Computed values

Th2AsN2 [P-3m1, No. 164] | r2SCAN | plasma energy in r2SCAN 2.56 eV | resistivity at 300 K of a square wire 8 nm wide in r2SCAN 203.0 μΩ cm | phonon-limited resistivity at 77 K by Ziman's formula 51.95 μΩ cm | Drude lifetime of the electrons at 300 K in r2SCAN 3.3 fs | rise of the phonon-limited resistivity with temperature at 300 K in r2SCAN 0.342 % per K | ratio of the highest to the lowest resistivity by direction in r2SCAN 2.53
CaCuAs2 [Pnma, No. 62] | r2SCAN | plasma energy in r2SCAN 3.25 eV | resistivity at 300 K of a square wire 8 nm wide in r2SCAN 56.4 μΩ cm | phonon-limited resistivity at 77 K by Ziman's formula in r2SCAN 11.09 μΩ cm | Drude lifetime of the electrons at 300 K in r2SCAN 7.6 fs | rise of the phonon-limited resistivity with temperature at 300 K in r2SCAN 0.353 % per K | ratio of the highest to the lowest resistivity by direction in r2SCAN 3.63
PtAg2 [P-3m1, No. 164] | the bands' velocities (r2SCAN, with PBEsol's spin-orbit correction) | plasma energy in r2SCAN 6.67 eV
NiPdTe [Pnma, No. 62] | r2SCAN | plasma energy in r2SCAN 3.66 eV | resistivity at 300 K of a square wire 8 nm wide in r2SCAN 33.3 μΩ cm | phonon-limited resistivity at 77 K by Ziman's formula in r2SCAN 5.39 μΩ cm | Drude lifetime of the electrons at 300 K 13.12 fs | rise of the phonon-limited resistivity with temperature at 300 K in r2SCAN 0.349 % per K | ratio of the highest to the lowest resistivity by direction in r2SCAN 1.87
BaSn2 [P6_3/mmc, No. 194] | r2SCAN | plasma energy in r2SCAN 3.45 eV | resistivity at 300 K of a square wire 8 nm wide in r2SCAN 77.7 μΩ cm | phonon-limited resistivity at 77 K by Ziman's formula 12.21 μΩ cm | Drude lifetime of the electrons at 300 K in r2SCAN 7.5 fs | rise of the phonon-limited resistivity with temperature at 300 K in r2SCAN 0.340 % per K | ratio of the highest to the lowest resistivity by direction in r2SCAN 1.16
MgAg3 [I4/mmm, No. 139] | r2SCAN | plasma energy in r2SCAN 8.85 eV | resistivity at 300 K of a square wire 8 nm wide in r2SCAN 12.5 μΩ cm | phonon-limited resistivity at 77 K by Ziman's formula in r2SCAN 0.55 μΩ cm | Drude lifetime of the electrons at 300 K in r2SCAN 21.2 fs | rise of the phonon-limited resistivity with temperature at 300 K in r2SCAN 0.352 % per K | ratio of the highest to the lowest resistivity by direction in r2SCAN 1.06
Hf3InC2 MAX phase | r2SCAN | plasma energy in r2SCAN 3.73 eV | resistivity at 300 K of a square wire 8 nm wide in r2SCAN 25.6 μΩ cm | phonon-limited resistivity at 77 K by Ziman's formula 2.58 μΩ cm | Drude lifetime of the electrons at 300 K in r2SCAN 20.3 fs | rise of the phonon-limited resistivity with temperature at 300 K in r2SCAN 0.397 % per K | ratio of the highest to the lowest resistivity by direction in r2SCAN 5.36
ScHf5N5 [C2/m] | r2SCAN | plasma energy in r2SCAN 4.12 eV | resistivity at 300 K of a square wire 8 nm wide in r2SCAN 48.7 μΩ cm | phonon-limited resistivity at 77 K by Ziman's formula in r2SCAN 4.10 μΩ cm | Drude lifetime of the electrons at 300 K in r2SCAN 8.3 fs | rise of the phonon-limited resistivity with temperature at 300 K in r2SCAN 0.426 % per K | ratio of the highest to the lowest resistivity by direction 1.33